DFT results

Formula & System & Method & Remark & Result \\
\hline
MeOH adsorbed on α-quartz SiO2(0001) with 9.7 geminal silanols per nm² & coverage 0.70 per nm², intact & r2SCAN+rVV10 & - & shortest hydrogen bond (O-H···O, from the surface's H to the acceptor) 1.55 Å; largest change in O-H bond length on adsorption 0.017 Å; largest change in C-O bond length on adsorption 0.008 Å; largest change in C-H bond length on adsorption -0.004 Å \\
SiMe2(NMe2)2 adsorbed on 4H-SiC(0001), with one OH on each top Si atom & adsorbed without dissociation, 1.02/nm² & r2SCAN+rVV10 & an idealized termination & shortest hydrogen bond (O-H···N, from the surface's H to the acceptor) 1.97 Å; largest change in Si-N bond length on adsorption 0.043 Å; largest change in C-N bond length on adsorption 0.017 Å; largest change in Si-C bond length on adsorption -0.012 Å \\